We ran B3LYP-D4/C-PCM on the first transition state in the aqueous cleavage of the Si-O bond of Si(OSiH3)(OH)2-OSiH3 (a cluster model of SiO2) by HF with H3PO4 (3 further explicit waters, etchant at 1 mol/L, its parts already together, associative path; at this point: Si-F forms and H transfer) and found that its Si-O distance (bond to the leaving group) is 1.682 Å, its magnitude of the imaginary frequency is 162 cm-1, its Si-F distance (forming bond) is 2.204 Å and its angle between the forming bond and the bond to the leaving group is 179 degrees.
When the O atom (of those within 4 Å) whose 1s level changes most at an O vacancy holding one H (charge +1) in low-density a-InGaZnO4 (ρ = 5.24 g/cm³) is calculated with r2SCAN ΔSCF (remark: not checked against measurements; a learned potential made the glass; some sites aren't minima in HSE06; some sites include a lasting rearrangement of the glass), the scatter (1σ) of the core-level O 1s binding-energy shift (over 24 sites) is 0.51 eV.